First-principles data

1. ZrAuZn (Amm2): HSE06 calculated bandgap 0.00 eV
2. TiNbRu4Al2 (Pmm2): r2SCAN calculated bandgap 0.00 eV